DFT results

Crystal & Method & Remark & Result \\
\hline
orthorhombic AlInN$_{2}$ (010) [wurtzite (10-10)] deposited on monoclinic AlGa$_{3}$N$_{4}$ (010) [wurtzite (11-20)] & r2SCAN+rVV10 with HSE06 band edges & - & valence offset (film less substrate) 0.33 eV; conduction offset (film less substrate) -0.89 eV \\
VPt/4H-SiC (0001) interface & r2SCAN with HSE06 band edges & this method failed its lab check & electron barrier 1.78 eV; hole barrier 1.36 eV \\